Calculated properties

GGA-PBEsol run on Hf2ZrS3Se3, sheet, uniaxial Δa/a_0 = +0.5%, with a the shortest lattice vector finished: electron affinity = 5.15 eV
r²SCAN run on ZnSiN2 (space group P3m1) finished: theoretical min. direct gap = 1.000 eV
GGA-PBEsol run on willemite-II Si3N4 (space group I-43d), 12 GPa finished: theoretical min. direct gap = 4.254 eV; vs observed: Si3N4 (c (cubic), Fd-3m) at ambient pressure: band gap = 4.8 eV
SCAN run on Ba2SrTi3O9 (space group P4mm) finished: theoretical energy gap = 2.14 eV
GGA-PBEsol run on GeTi3O8 (space group P312), -1.5% uniaxial strain along [0001] finished: strain energy per atom = 1.199 meV atom⁻¹, uniaxial stress (+ tensile, − compressive) = -1.059 GPa
HSE06@PBE run on orthorhombic GeS (space group Cmcm) finished: theoretical energy gap = 0.84 eV; vs observed: GeS (Pnma): band gap = 1.8 eV (300 K)
PBE0+D3(BJ) run on tetragonal InGa5Sc2N8 (space group P-42m) finished: theoretical min. direct gap = 3.967 eV
SCAN run on Ti2N2O (space group Cmc21) finished: theoretical energy gap = 2.35 eV